First-principles data

compound & system & method & remark & ¹⁷O C_Q [MHz] \\
\hline
non-crystalline Ga-Zn oxide of metal composition Ga:Zn = 2:1 & O atom (bonded to 2 Ga and 1 Zn at 1.84 to 1.90 Å), defect-free, quenched sample 2 & LAK on r²SCAN geometries & such values missed their lab check; a learned potential made the glass & 4.83 \\